rev-vdW-DF2//r2SCAN+rVV10 run on NiF2(110), reaction Ni* + 2 F* + 2 HBr(g) → Ni vacancy + NiBr2(g) + 2 HF(g) at a top Ni atom (originally bonded to 5 F), 1.20 nm² cell (remark: r2SCAN+rVV10 missed its lab check on which materials etch; its electronic state is in doubt) finished: overall reaction energy per removed atom = 2.62 eV
HSE06 ΔSCF on r2SCAN geometries run on a-Ga-Zn-O (cation ratio Ga:Zn = 1:2), O atom (neighbours Zn at 1.86 Å (which has 4 O), Zn at 1.88 Å (4 O), Zn at 1.91 Å (4 O)), pristine structure from quench run 6 (remark: not checked against measurements; a learned potential made the glass) finished: O 1s binding energy relative to the average for oxygen in the defect-free film = -0.84 eV
r2SCAN+rVV10 run on short-circuited capacitor of (100)-oriented tetragonal Hf0.5Zr0.5O2 (space group P42/nmc) with (110)-oriented platinum electrodes, 8 cation planes thick, ordered alloy, clamped to the polar phase's lattice, pseudocubic indices, fourfold axis in the plane along the polar phase's long axis, fcc Pt strained to fit the film, abrupt single-domain model, planes counted from an interface, mean of both sides (remark: not checked against measurements; the electrode is strained by up to 5.7%; an electrode reconstructed) finished: avg. cation Bader charge, cation plane no. 1 = 2.55 e, avg. cation Bader charge, cation plane no. 2 = 2.67 e, avg. cation Bader charge, cation plane no. 3 = 2.67 e, avg. cation Bader charge, cation plane no. 4 = 2.67 e
optB86b-vdW run on 5-layer MoS2 (stacking AbA/CaC/AbA/CaC/AcA), stacking sequence read from the bottom up, capital letters denote anions (remark: not checked against measurements; this method probably binds layers somewhat too strongly) finished: interlayer E_bind (per interface) = 25.25 meV/Å²
RPBE//rev-vdW-DF2 run on Si2H6* dissociation to 2 SiH3* on Mo(321) pre-covered with 6.3 Br atoms/nm², slab cell with a surface area of 1.11 nm² (remark: the barrier may be far too high, as the path may not begin at the reactant's lowest pose; the layer rearranges into a higher form than its reference, and a lower one may exist; only an estimate, as no saddle converged) finished: ETS − E(gas-phase reactant) = 0.89 eV
r2SCAN meta-GGA run on zircon (ZrSiO4), H-vacancy pair (H(i)–V(Si)), charge -3, atom: O with 2 Zr at 1.92 to 2.04 Å, 1.7 Å from the defect finished: ground-state Bader charge of O = -1.19 e, Bader charge difference Δq of O (defective minus pristine crystal) = 0.29 e
HSE06 on r2SCAN geometries run on a-In–Ga–Zn–O with cation ratio In:Ga:Zn = 1:3:6, O atom (bonded to 1 In, 1 Ga and 2 Zn; 3.52 Å from the defect) at interstitial H (charge -1; as a hydroxyl; nearest metals Ga at 2.3 Å, Zn at 2.3 Å, Zn at 2.6 Å, Zn at 2.7 Å and Zn at 2.8 Å) (remark: such values missed their lab check; a learned potential made the glass; metals trap two of the electrons, and in HSE06 such forms are almost never as stable as charge +1) finished: ¹⁷O QCC (C_Q) = 1.59 MHz
ωB97M-V//r2SCAN+rVV10 run on fluorinated monoclinic ZrO2(-111), with 18.0 F per nm², reaction Zr(PMe3)* + 4 F* → Zr vacancy + ZrF4(PMe3)(g) at a top Zr atom (originally bonded to 6 F; already out on the surface, 6.4 Å from its lattice site), in a rebuilt form of the surface, 1.33 nm² cell (remark: not checked against measurements; a state may be metastable; the surface has many rebuilt forms, and lower ones may exist; the surface is metastable, as it has a lower form) finished: desorption energy (E_des) of the etch product = 3.34 eV
harmonic transition-state theory on rev-vdW-DF2 run on loss of one Br atom from adsorbed AlBr2 to the W(110) surface, leaving AlBr* and Br* (remark: this method missed its lab check on barriers) finished: log10 of the site-normalized backward rate constant in s⁻¹ at unit coverages, 300 °C = 9.3
ωB97M-V//ωB97X-D3(BJ) run on an intermediate of the gas-phase ligand exchange HfH2Cl2 + AlH3 → HfH3Cl + AlH2Cl, singlet, with both the old and the new bonds (remark: not checked against measurements) finished: 298 K enthalpy referenced to the isolated reactants = -93.0 kJ mol⁻¹
r2SCAN meta-GGA run on cubic Cu [Fm-3m], cleavage along a (100) plane doped with Ti at Cu sites, 3.92 Ti atoms/nm² (1 per 4 primitive surface cells), charge-neutral supercell, cleaved between atomic layers 1.79 Å apart, Ti on the relaxed cleavage surface finished: work function (of the face with Ti) = 3.92 eV
r2SCAN meta-GGA run on hexagonal VN [P-6m2], Re-for-vanadium substitution (remark: not checked against measurements) finished: Re impurity formation energy, referenced to bulk Re and bulk V = 2.19 eV
ωB97M-V//r2SCAN+rVV10 run on bulk HfF4 [C2/c], etch reaction HfF4(s) + 2 Htfac(g) → HfF2(tfac)2(g) + 2 HF(g) (tfac = trifluoroacetylacetonate) (remark: only r2SCAN+rVV10 has a lab check's verdict) finished: overall reaction energy per removed atom = 2.05 eV
HSE06 hybrid DFT run on bixbyite In2O3, C-for-O substitution, total magnetic moment 0 μB for q = +6 and 1 μB for q = +5 (remark: it has rearranged away from the named sites; one charge is never the lowest (negative U); an unsure charge correction) finished: mass-weighted lattice relaxation ΔQ between the +6 and +5 charge states = 2.59 amu^½ Å, maximum displacement of any atom between the q = +6 and q = +5 geometries = 0.13 Å
rev-vdW-DF2//r2SCAN+rVV10 run on adsorbate-free TiN(100), etch step O2(g) → 2 O (each on 1 Ti) (O2 breaking its O-O bond), 1.16 nm² slab cell (remark: not checked against measurements) finished: activation barrier relative to the adsorbed state = 0.21 eV, saddle-point energy relative to the separated reactants = -2.84 eV, Ea,rev = 2.84 eV
r2SCAN meta-GGA run on a-In–Ga–Zn–O with cation ratio In:Ga:Zn = 1:1:4, Zn atom (bonded to 4 O; 3.35 Å from the defect) at interstitial H (charge -1; as a hydroxyl; nearest metals Zn at 2.3 Å, Zn at 2.7 Å, Zn at 2.7 Å, Ga at 2.8 Å and In at 2.8 Å) (remark: not checked against measurements; a learned potential made the glass; metals trap two of the electrons, and in HSE06 such forms are almost never as stable as charge +1; includes a lasting rearrangement of the glass; without the cell's charged background, about 0.2 eV higher per unit of positive charge; with the core hole its sign may differ) finished: ΔEB(Zn 1s, initial state) with respect to the pristine-film Zn average = 0.58 eV, Zn 1s binding energy shift without final-state effects, relative to the same atom in the absence of the defect = 0.57 eV